In3P2As(10-10) slab (P6_3mc), t_film = 7.3 Å
functional: r2SCAN
calculated band gap: 1.31 eV

TlCdSbBr6(11-20) slab (P312), t_film = 7.1 Å
functional: HLE16
ionization potential (IP): 8.44 eV

Ge9Si5 (Cm), neutral Si interstitial, 42-atom cell, Si-rich
functional: r2SCAN
defect formation energy: 4.56 eV

BaTiNiAs2, thin (100)-oriented layer, thickness of about 12 Å, with substitution of the outermost Ti by Zr
functional: HISS
net magnetization: 0.00 μB per atom

CsKNiC4N4 (C2/c), neutral vacancy on the N sublattice (V_{N}) (site 1 of 2), supercell size: 44 atoms
functional: TM
total spin moment m_s of the cell: 1 μ_B
maximum atom-resolved spin moment: 0.284 μ_B

In7P4AsSb2 (Cm)
functional: WC
calculated HOMO-LUMO gap: 0.016 eV

Co2FeAl (Fm-3m)
functional: PBEsol+DMFT
maximum PM-phase persistent d-shell moment: 2.563 μ_B
highest instantaneous on-site magnetic moment of the d electrons: 2.775 μ_B

TbNi2P2 (I4/mmm)
functional: mBEEF
remark: doubtful: it includes the strain energy of another functional's geometry
formation energy: -0.98 eV per atom